Task: estimate the optB88-vdW result for InScAsCl in R3m.
Answer: volume per atom 30.1 A^3/atom

Q: What does GGA-PBE give for TaNbC in P3m1 (+1.5% biaxial strain in the (11-20) plane)?
A: The volume per atom is 14.3 A^3/atom.

Q: What does SevenNet-0 (machine-learned potential) give for In₂Al₃NP₄ in R3m (at 2 GPa)?
A: The volume per atom is 20.0 A^3/atom.

Q: What does r²SCAN give for AgCo₂Sn in Pmm2 (remark: doubtful)?
A: The volume per atom is 15.3 A^3/atom.